{"formula": "orthorhombic ordered Zr0.5Ti0.5Si", "sg": "Pmmm, #47", "xc": "DFT (r2SCAN)", "density of states within about 0.2 eV of the Fermi energy [states/eV per atom]": 0.458, "average v_F [10⁵ m/s]": 4.953}
{"formula": "orthorhombic Sc2ZrAs2Se2", "sg": "Pmmm, #47", "case": "-1% biaxial strain parallel to (001)", "xc": "DFT (PBE)", "density of states within about 0.2 eV of the Fermi energy [states/eV per atom]": 0.377}
{"formula": "tetragonal TiWRu2", "sg": "P4/mmm, #123", "case": "-1.5% biaxial strain parallel to (001)", "xc": "DFT (PBEsol)", "density of states within about 0.2 eV of the Fermi energy [states/eV per atom]": 0.702, "average v_F [10⁵ m/s]": 4.733, "strain-induced change in total energy [meV/atom]": 8.358, "mean in-plane stress (negative in compression) [GPa]": -5.564}
{"formula": "gamma′-Fe4C", "sg": "Pm-3m, #221", "xc": "DFT (LDA)", "density of states within about 0.2 eV of the Fermi energy [states/eV per atom]": 1.112, "spin polarisation near the Fermi level [%]": -63.18, "max. atomic spin moment m_s [μB]": 2.890}
{"formula": "monoclinic TiNiGeSi", "sg": "Pm, #6", "case": "uniaxial strain ∥ [100]: +2%", "xc": "DFT (LDA)", "density of states within about 0.2 eV of the Fermi energy [states/eV per atom]": 0.587}
{"formula": "rhombohedral ZrNbO4", "sg": "R-3m, #166", "case": "uniaxial strain ∥ [11-20]: -1.5%", "xc": "DFT (PBEsol)", "density of states within about 0.2 eV of the Fermi energy [states/eV per atom]": 0.918, "strain-induced change in total energy [meV/atom]": 1.247, "uniaxial stress σ (positive in tension) [GPa]": -2.204}
{"formula": "hexagonal MnFe3", "sg": "P-6m2, #187", "xc": "DFT (PBEsol)", "density of states within about 0.2 eV of the Fermi energy [states/eV per atom]": 1.205, "average v_F [10⁵ m/s]": 3.196}
{"formula": "rhombohedral Ca2O", "sg": "R-3m, #166", "case": "using the Ca2N cell parameters", "xc": "DFT (LDA)", "density of states within about 0.2 eV of the Fermi energy [states/eV per atom]": 0.672, "average v_F [10⁵ m/s]": 2.700}